{"compound": "Ru(0001) (clean surface)", "system": "reaction [C4H9S]* + AlH3(NMe3) → H* + [C4H9S]AlH2(NMe3) (AlH3(NMe3) = trihydrido(trimethylamine)aluminium) at a full inhibitor layer of butanethiol (bound by BuSH → C4H9S* + ½ H2; 5.7 per nm²), surface cell area 1.57 nm²", "method": "r²SCAN+rVV10", "remark": "not checked against measurements; from a constrained structure, not a true saddle; other bonds change too; the top may be a constrained point on the way into the layer", "apparent activation energy relative to the separated reactants [eV]": 1.92}
{"compound": "Cu(111) (clean surface)", "system": "reaction Ru(chd)(CO)3 → Ru(chd)(CO)2* + CO* (Ru(chd)(CO)3 = tricarbonyl(1,3-cyclohexadiene)ruthenium) at a full inhibitor layer of acetylacetone (enol) (bound by Hacac → C5H7O2* + ½ H2; 2.7 per nm²), less one molecule per cell,, surface cell area 1.48 nm²", "method": "r²SCAN+rVV10", "remark": "not checked against measurements; the inhibitors move aside, over an unknown barrier", "apparent activation energy relative to the separated reactants [eV]": -0.83, "ΔE‡ (from the adsorbed state) [eV]": 0.47, "change in transition-state energy due to the inhibitor (inhibited − uninhibited, most favorable site on each) [eV]": 0.22, "ΔE, separated reactants → adsorbed products [eV]": -1.64}
{"compound": "W(110) (clean surface)", "system": "reaction LaCp3 → C15H14La* + H* (by C-H scission; LaCp3 = tris(cyclopentadienyl)lanthanum) at a full inhibitor layer of aniline (bound by aniline → C6H6N* + ½ H2; 2.7 per nm²), surface cell area 1.48 nm²", "method": "rev-vdW-DF2//r²SCAN+rVV10", "remark": "not checked against measurements; an unconfirmed saddle; the inhibitors move aside, over an unknown barrier", "apparent activation energy relative to the separated reactants [eV]": 0.32, "ΔE‡ (from the adsorbed state) [eV]": 1.31, "change in transition-state energy due to the inhibitor (inhibited − uninhibited, most favorable site on each) [eV]": 3.28}
{"compound": "amorphous SiO₂ surface bearing 4.1 OH groups per nm²", "system": "reaction O-[C3H9Si]* + Si(OH)(OtBu)3 → O-Si(OtBu)3* + [C3H9Si]OH (Si(OH)(OtBu)3 = tris(tert-butoxy)(hydroxy)silane) at a full inhibitor layer of (dimethylamino)trimethylsilane (bound by SiMe3(NMe2) + H* → SiC3H9* + C2H7N; 2.8 per nm²), surface cell area 1.45 nm²", "method": "rev-vdW-DF2//r²SCAN+rVV10", "remark": "not checked against measurements; from a constrained structure, not a true saddle; one patch of a glass that a learned potential made; the slab has a lower form", "apparent activation energy relative to the separated reactants [eV]": 3.00, "ΔE‡ (from the adsorbed state) [eV]": 3.68}
{"compound": "bare TiN(100) surface", "system": "reaction [C4H4N]* + Mo(CO)6 → [C4H4N]Mo(CO)5* + CO at a full inhibitor layer of pyrrole (bound by pyrrole → C4H4N* + ½ H2; 3.9 per nm²), surface cell area 1.78 nm²", "method": "r²SCAN+rVV10", "remark": "not checked against measurements; an unconfirmed saddle", "apparent activation energy relative to the separated reactants [eV]": 0.60, "ΔE‡ (from the adsorbed state) [eV]": 1.27}
{"compound": "bare amorphous HfO₂ substrate", "system": "reaction Ru(EtCp)2 → Ru(EtCp)* + EtCp* (Ru(EtCp)2 = bis(ethylcyclopentadienyl)ruthenium), surface cell area 1.19 nm²", "method": "ωB97M-V//r²SCAN+rVV10", "remark": "r2SCAN+rVV10 missed its lab check on barriers; a lower path may exist; one patch of a glass that a learned potential made", "apparent activation energy relative to the separated reactants [eV]": 1.08}